In experiments on HfO2 (phase not stated), the density is 10.2 g/cm³. At the DFT-PBE level, anatase hafnium(IV) oxide in I41/amd shows a lattice constant a of 4.005 Å, a lattice constant c of 10.58 Å, a density of 8.238 g/cm³ and a mean distance to the nearest neighbour of 2.066 Å.
At the DFT-PBEsol level, hafnium germanate in R-3m (remark: doubtful) shows a lattice constant a of 3.400 Å and a lattice constant c of 17.79 Å.
When Lu2Ti2O7 (Fd-3m) is measured, a = 10.019 Å (cubic pyrochlore) and the density is 7290 kg/m³. According to DFT-PBEsol, pyrochlore Lu2Ti2O7 in Fd-3m has a lattice constant a of 9.918 Å, a density of 7.593 g/cm³, a mean distance to the nearest neighbour of 1.999 Å, a shortest distance from Lu to its first shell of neighbours of 2.147 Å and a longest distance from Lu to its first shell of neighbours of 2.402 Å.
According to DFT-PBE, Ni2TeCS2 in P21 (-1% biaxial strain in the (001) plane) has a lattice constant a of 5.296 Å, a lattice constant b of 5.881 Å, a lattice constant c of 6.076 Å, a density of 5.650 g/cm³, a mean distance to the nearest neighbour of 2.019 Å and a shortest distance from C to its first shell of neighbours of 1.713 Å.